DFT results

Q: What does GW (G0W0 from PBE) give for Hf$_3$SnO$_8$ in Pm$\bar{3}$m?
A: The calculated smallest direct gap is 1.608 eV.